Simulation summary

AuCaGa2Pd (space group I-4m2) was studied in PBEsol, where its electronic density of states near the Fermi level (within about 0.2 eV) equals 0.456 states/eV per atom, its direction-averaged ωp equals 5.901 eV, its in-plane Drude plasma frequency equals 6.043 eV, its unscreened plasma frequency along c equals 5.608 eV, its orientation-averaged ρλ product equals 10.97 10⁻¹⁶ Ω m² and its basal-plane resistivity scaling figure of merit (ρ0λ) equals 10.17 10⁻¹⁶ Ω m².
Within r2SCAN, Nb6W (space group C2/m) is found to have an electronic density of states near the Fermi level (within about 0.2 eV) of 1.200 states/eV per atom.